First-principles data

At the r²SCAN+rVV10 level, iodoethane adsorbed on bare Ru(0001) (1.01 nm² cell) shows a d_min(I_molecule–Ru_surface) of 2.68 Å, a largest relative C–I bond length change (elongation) in the adsorbed molecule of 4 % and a sum of the Bader net atomic charges over the adsorbed molecule of 0.11 e.